| Formula | Case | Method | Remark | Mean energy of the majority-spin W d level in the conduction band (above the valence band edge) [eV] | Bottom of the majority-spin W d level in the conduction band (above the valence band edge) [eV] | Top of the majority-spin W d level in the conduction band (above the valence band edge) [eV] | Filling of the majority-spin W d level in the conduction band [%] | Share on W of the majority-spin W d level in the conduction band [%] |
|---|---|---|---|---|---|---|---|---|
| InGaZnO4 (R3m) with W on 11.1% of the In sites (1.4×10²¹ cm⁻³) | crystal with Ga and Zn in separate layers, periodic array of neutral dopants, at the undoped r2SCAN lattice, site symmetry m, no spin-orbit coupling | DFT-r2SCAN | not checked against measurements; its carriers are neither clearly free nor bound | 2.43 | 2.13 | 2.73 | 85 | 71 |